DFT results

With r2SCAN+rVV10, for its lowest face, we obtain for Ga4As3Se (I-42m, #121) a surface formation energy per unit area of 0.40 J m⁻² and an ionisation potential (IP) of the facet of 5.05 eV.

Calculations on BaNi2(AsO4)2 (R-3, #148) with r²SCAN yield a modulus of rigidity of 45 GPa and a Young's modulus of 111 GPa.